First-principles data

With HSE, we obtain for triclinic CuCoCl3Br (space group No. 1) (remark: doubtful) a net spin moment of 0.0 μB/atom.
With GGA-PBEsol, we obtain for hexagonal Y3Ni2MnAl3 (space group No. 189) a unit-cell parameter a of 6.917 Å, a cell length c of 3.916 Å, a crystallographic density D_x of 5.321 g/cm3, an avg. NN distance r_NN of 2.692 Å, a smallest first-neighbour distance of manganese of 2.581 Å and a longest Mn bond length in the first coordination shell of 2.896 Å.
With SevenNet-0 (machine-learned potential), we obtain for orthorhombic CaBF5 (space group No. 31) (remark: without LO-TO splitting) a highest-frequency Γ mode without LO–TO splitting of 1135 cm-1.
Calculations on rhombohedral RuNi2Si4 (space group No. 166) with r²SCAN yield a volume of 13 Å³ per atom.